Calculated properties

PET-OMAD-S (machine-learned potential) predicts that LaPdZnGe2 [I-4m2, #119] has a volume of 18.8 Å³ per atom.

DFT-HSE06 gives a Sb dopant on a Bi site in La8Bi3Te4Se [R-3m, #166] (1 in 6) a density of states within about 0.4 eV of the Fermi level of 0.424 states/eV per atom.

DFT-r2SCAN gives Pt substituting for Ir (10-fold site) in ZrIrSn [P-62c] (1 in 12) a lattice constant a of 7.335 Å, a lattice constant c of 7.439 Å, a mean distance from the doped site to its 10 nearest neighbours of 2.920 Å and a change in volume per atom of 0.237 %.

r2SCAN+D3(BJ) gives Hf3Pt2Se10 [C2/m] a formation energy of -1.09 eV per atom.

DFT-r2SCAN predicts that a K dopant on a Ba site in BaPdAuGe2 [Cmme, #67] (1 in 6) has a lattice constant a of 6.432 Å, a lattice constant b of 6.474 Å, a lattice constant c of 10.41 Å, a mean distance from the doped site to its 18 nearest neighbours of 3.503 Å and a change in volume per atom of -0.662 %.

rev-vdW-DF2 predicts that Nb2Sn3S6Se4 [Cm, #8] (remark: doubtful: it includes the strain energy of another functional's geometry) has a formation energy of -0.63 eV per atom.

DFT-PBEsol gives neutral interstitial Te in La8GeTe4S3 [R-3m, #166] (32-atom cell, from the pure elements) a formation energy of 1.39 eV.

DFT-PBEsol gives the (10-10) Y3MnAl3Ge2 surface [P-62m, #189] (17.9 Å film) (remark: not the ground state) a density of states within about 0.2 eV of the Fermi level of 0.612 states/eV per atom, a spin polarisation near the Fermi level of -51.50 % and a largest spin moment on one atom of 2.318 μB.

HSE12s predicts that Mg2NiSi [P63/mmc] has a calculated band gap of 0.00 eV.

DFT (LDA) gives a Pb dopant on a Co site in Ta2Co [I4/mcm, #140] (1 in 8) (remark: doubtful: it includes the strain energy of another functional's geometry) a substitution energy of 3.29 eV.

DFT-PBEsol predicts that the (100) NbRhNi surface [Amm2, #38] (17.3 Å film) has a surface energy of 2.63 J/m².

r2SCAN+SOC predicts that a Ta dopant on a Nb site (site 2 of 2) in α-Nb2C [Pnma, #62] (1 in 16) (remark: doubtful: it includes the strain energy of another functional's geometry) has a substitution energy of -0.11 eV.

DFT-HSE06 predicts that an Ag dopant on a Cd site (site 3 of 4) in Cd4Zn4Se7Te [P3m1, #156] (1 in 12) (remark: doubtful: it includes the strain energy of another functional's geometry) has a substitution energy of 1.07 eV.

vdW-DF3-opt1 gives Pt2Ag3 [P42/m, #84] (remark: doubtful: it includes the strain energy of another functional's geometry) a formation energy of 0.01 eV per atom.

DFT (LDA) gives a neutral Hf vacancy (site 1 of 2) in Hf3GeO8 [P2/m, #10] (24-atom cell, from the pure elements) (remark: doubtful: it includes the strain energy of another functional's geometry) a formation energy of 18.12 eV.

MACE-MPA-0 (machine-learned potential) predicts that Au2Cu3AgIn8 [P1] has a shear modulus (Hill average) of 16.81 GPa, a Young's modulus (Hill average) of 46.18 GPa, a highest zone-centre vibration of the computed cell of 160.8 cm⁻¹, an energy of mixing from AuAg2In4 and AuCu2In4 in the C2/m structure of 8.196 meV/atom, a Poisson's ratio (Hill average) of 0.374 and a longitudinal speed of sound in a polycrystal of 3.064 km/s.

HSE12 predicts that a sheet of BiSeBr [P63mc] (3 layers) (remark: doubtful) has an ionization energy of 7.19 eV.

DFT-r2SCAN gives Y2FeAl5Ga [I4mm, #107] (remark: doubtful) a magnetic moment of 0.22 μB per atom.

DFT-PBEsol gives a Bi dopant on a Si site (4-fold site) in Sr2Pd4ZnSi3 [P-4m2, #115] (1 in 12) a substitution energy of 0.41 eV.

DFT (LDA) gives the (110) surface of MoCr [Pm-3m] (6.3 Å film) a density of states within about 0.2 eV of the Fermi level of 1.248 states/eV per atom.

DFT-r2SCAN gives a C dopant on a P site in Rh4SiP [R-3m, #166] (1 in 4) a lattice constant a of 3.948 Å, a lattice constant c of 18.55 Å, a mean distance from the doped site to its 8 nearest neighbours of 2.300 Å and a change in volume per atom of -1.719 %.

DFT-r2SCAN gives BaZn2Ga5 [Immm, #71] a volume of 20.2 Å³ per atom.

r2SCAN+rVV10+SOC predicts that Fe substituting for Pt (site 2 of 4) in PtSeTe [P3m1] (25% Fe) has a density of states within about 0.4 eV of the Fermi level of 0.448 states/eV per atom, a net spin moment of the cell of 3.873 μB, a largest spin moment on one atom of 3.404 μB and a largest orbital moment on one atom, in size of 0.075 μB.

N12 gives Y5AuSe4 [I4/m, #87] (remark: doubtful: it includes the strain energy of another functional's geometry) a formation energy of -1.45 eV per atom.